Simulation summary

1. Li2NiO2 (space group P-3m1), (0001) surface, 9.9 Å film: hybrid DFT (HSE06) computed electronic band gap 3.1 eV
2. (100)-oriented KH2MnPO5 surface (space group No. 31), 5.7 Å film: DFT (r2SCAN) (remark: not the ground state) electron affinity 1.7 eV
3. (100)-oriented CaMnOS surface (space group No. 36), 7.5 Å film: hybrid DFT (HSE06) (remark: not the ground state; doubtful: the cells may differ in a second way, such as a distortion that only some of them made, so their differences needn't come from the stated change) computed electronic band gap 2.7 eV
4. SrCu2O3 (space group No. 65), Mo-on-Sr substitution (Mo_Sr), 1 in 6: hybrid DFT (HSE06) DOS within ~0.4 eV of EF 0.071 states/eV per atom, spin polarization around the Fermi energy -15.62 %, maximum atom-resolved spin moment 1.293 Bohr magnetons
5. Y2RuIr3Ga4 (space group P-4m2), neutral Ir-on-Ga antisite (site 1 of 3), 30-atom cell: DFT (PBEsol) DOS within ~0.4 eV of EF 0.633 states/eV per atom
6. ordered Ge3.5Si2.5C (space group No. 160), neutral missing Si atom (v_Si) (next to 4 Ge), 42-atom cell, from the pure elements: DFT (r2SCAN) defect formation enthalpy ΔHf 1.5 eV
7. InAlGa2As2P2 (space group No. 6): SCAN mixing energy relative to InGa3As2P2 and InAl3As2P2 in the Pmm2 structure 0.514 meV atom⁻¹
8. Y2Pt3PdGa2 (space group No. 156), neutral Y on the Pt site (Y_Pt) (next to 3 Ga, 1 Pd, 3 Pt and 4 Y), 32-atom cell: SCAN+rVV10 DOS within ~0.4 eV of EF 0.463 states/eV per atom
9. Nb2Mo2C3 (space group No. 12), Sc-on-Nb substitution (Sc_Nb), 1 in 8: DFT (r2SCAN) substitution energy -1.0 eV
10. MgO (space group No. 225), Hf-on-Mg substitution (Hf_Mg), 1 in 27: hybrid DFT (HSE06) computed maximum gap around the Fermi energy 5.909 eV, computed energy gap between occupied and unoccupied states 0.000 eV, total spin moment ms of the cell 2 Bohr magnetons, maximum atom-resolved spin moment 1.196 Bohr magnetons [experiment: undoped MgO (rock-salt, Fm-3m): band gap = 7.8 eV (approximate)]
11. Hf2PdCu (space group P4/mmm), (110) surface, 9.2 Å film: r²SCAN+SOC DOS within ~0.2 eV of EF 1.030 states/eV per atom
12. (100)-oriented V2Ni3 surface (space group No. 63), 12.6 Å film: DFT (r2SCAN) E_vac − EF 4.5 eV